SnGe2SiO8 [Pmmm] was studied in DFT-PBE, where its ΔHf equals -1.7 eV per atom.

Within DFT (LDA), RuNiGe2 [P21] (remark: doubtful: it includes the strain energy of another functional's geometry) is found to have a ΔHf of -0.3 eV per atom.

Within DFT (r2SCAN), Ti2Mo2CN [I-4m2] is found to have a ΔHf of -0.7 eV per atom.

Within MACE-MPA-0 (machine-learned potential), Co4Ag3Pd [R-3m] is found to have a ΔHf of 0.4 eV per atom.

Within PET-OMat-S (machine-learned potential), TiNbInC [P-6m2] is found to have a ΔHf of -0.6 eV per atom.

Within r2SCAN+D3(BJ), MoW2Se3Te3 [Cm] is found to have a ΔHf of -0.4 eV per atom.

Within WC, Zn2SnSiN4 [Pc] is found to have a ΔHf of -0.6 eV per atom.

Within PET-OMat-S (machine-learned potential), a sheet of Sb4SeSTe4 is found to have a ΔHf of -0.1 eV per atom.

Measurements on Ag3PO4 (P-43n) find a formation enthalpy of -1005 kJ/mol (298 K). Within SevenNet-l3i5 (machine-learned potential), body-centered cubic Ag3PO4 is found to have a ΔHf of -1.1 eV per atom.

Within PBE+D3(BJ), SnSiO4 [P21] (remark: doubtful: it includes the strain energy of another functional's geometry) is found to have a ΔHf of -2.0 eV per atom.

A nanosheet of SnSSe [P3m1] (1 layer) was studied in PBE+D3(BJ), where its ΔHf equals -0.4 eV per atom.

In8Al2P6SbAs3 [Pm] was studied in PET-MAD-S 1.6 (machine-learned potential), where its ΔHf equals -0.4 eV per atom.

Within PET-OMat-S+D3(BJ) (machine-learned potential), ordered Sb2Se1.5S1.5 [P2/m] is found to have a ΔHf of -0.3 eV per atom.

Within DFT-PBE, V2Cl [C222] is found to have a ΔHf of -0.2 eV per atom.

BiSbTe3 [P2/m] was studied in PBE+D3(BJ), where its ΔHf equals -0.2 eV per atom.

Al4As3Sb [Pmm2] was studied in DFT-PBEsol, where its ΔHf equals -0.3 eV per atom.

A nanosheet of InSe [R3m] (1 layer) was studied in optB88-vdW (remark: doubtful: it includes the strain energy of another functional's geometry), where its ΔHf equals -0.4 eV per atom.

HfGeSi4N8 [Pm] was studied in PET-OMat-S (machine-learned potential), where its ΔHf equals -0.9 eV per atom.

Cd5SSe2Te2 [R3m] was studied in DFT-PBE, where its ΔHf equals -0.5 eV per atom.

Within PET-OMAD-S (machine-learned potential), K4Na4Si3GeAs8 [C2] is found to have a ΔHf of -0.4 eV per atom.

Hg2ZnS2Se [P3m1] was studied in PET-OMat-S+D3(BJ) (machine-learned potential), where its ΔHf equals -0.3 eV per atom.

A nanosheet of CdSnS2 [R3m] (1 layer) was studied in rev-vdW-DF2, where its ΔHf equals -0.3 eV per atom.

Pt2CuAl6 [I4/mmm] was studied in SevenNet-0 (machine-learned potential), where its ΔHf equals -0.7 eV per atom.

A nanosheet of ordered TiS1.5Se0.5 [Cm] (1 layer) was studied in PBE+D3(BJ), where its ΔHf equals -1.1 eV per atom.

Within PET-MAD-S 1.6 (machine-learned potential), In3W [Fm-3m] is found to have a ΔHf of 0.9 eV per atom.

ordered Zr0.5Ti0.5Si [Pmc21] was studied in DFT (LDA) (remark: doubtful: it includes the strain energy of another functional's geometry), where its ΔHf equals -0.9 eV per atom.

InVSe4 [Pmn21] was studied in vdW-DF-C09 (remark: doubtful: it includes the strain energy of another functional's geometry), where its ΔHf equals -0.5 eV per atom.

K4ZnAsP [R3m] was studied in DFT (r2SCAN), where its ΔHf equals -0.6 eV per atom.

Within r2SCAN+D3(BJ), a sheet of Sn4S4Te3Se [P3m1] (1 layer) (remark: doubtful: it includes the strain energy of another functional's geometry) is found to have a ΔHf of -0.2 eV per atom.

Within DFT (r2SCAN), Cu3TaTe3Se [R3m] (remark: doubtful: it includes the strain energy of another functional's geometry) is found to have a ΔHf of -0.4 eV per atom.

RuAl2N3 [Pmmn] was studied in DFT-PBE (remark: doubtful: it includes the strain energy of another functional's geometry), where its ΔHf equals -0.5 eV per atom.

CsKH2F4 [I422] was studied in PBE+D3, where its ΔHf equals -2.5 eV per atom.